Simulation summary

| Formula | Symmetry | System | Method | Remark | Result | lab value |
|---|---|---|---|---|---|---|
| MgHfTiO5 | Amm2 | -3% biaxial strain in the (100) plane, other dimensions held | PBEsol | - | mean distance to the nearest neighbour 1.911 Å; shortest distance from Ti to its first shell of neighbours 1.780 Å; longest distance from Ti to its first shell of neighbours 2.112 Å | - |
| ordered Hf0.5Zr0.5O2 | P-4m2 | +1.5% biaxial strain in the (001) plane, other dimensions held | PBEsol | - | lowest optical phonon at the zone centre (negative if imaginary) 45.11 cm⁻¹; mean electronic relative permittivity 5.372 | - |
| Ag3Sn | Pm-3m | - | PBE | - | bulk modulus 78 GPa | - |
| K2AgFeF6 | Fm-3m | -2% uniaxial strain along [111] | CHGNet 0.3.0 (machine-learned potential) | not the ground state | energy relative to the unstrained cell 0.269 meV/atom; uniaxial stress, positive in tension -0.299 GPa | - |
| chalcopyrite CuInS2 | I-42d | - | TASK | - | calculated smallest direct gap 0.882 eV | band gap = 1.5 eV (chalcopyrite) |
| 1T-hafnium(IV) selenide | - | -2% biaxial strain in the (0001) plane | PBE+D3(BJ) | - | strain normal to the (0001) plane 0.722 % | - |
| Ge2Ga2Se5 | P-3m1 | - | LDA | - | energy of formation -0.34 eV per atom | - |
| Ag2VNbO6 | Fm-3m | - | LDA | - | hole mass (harmonic mean over directions) 1.570 m_e | - |